| Crystal | Symmetry | Case | Theory | Result |
|---|---|---|---|---|
| Ti3NbC2N2(11-20) slab | #160 | 6.1 Å slab | r2SCAN+rVV10 | electron work function 3.65 eV |
| TaW2MoP4 | P-6m2 | - | GGA-PBEsol | volume 14.5 Å3/atom |
| Cd2HgTe3 | #31 | - | r²SCAN | theoretical VBM–CBM gap 0.48 eV |
| Ca2GeS4 | #70 | - | r2SCAN+D3(BJ) | enthalpy of formation -1.64 eV atom⁻¹ |